Simulation summary

- single W adatom on the Cu_0.75Zn_0.25 top layer of Cu(111): DFT (PBEsol) (remark: the same calculation in r2SCAN+rVV10 missed its lab check on metal adatoms; the added element's arrangement is assumed) atomic adsorption energy with respect to the isolated atom (negative means binding) -3.751 eV